First-principles data

According to DFT-r2SCAN, NiTeO4 (P-1) has a largest spin moment on one atom of 1.677 μB.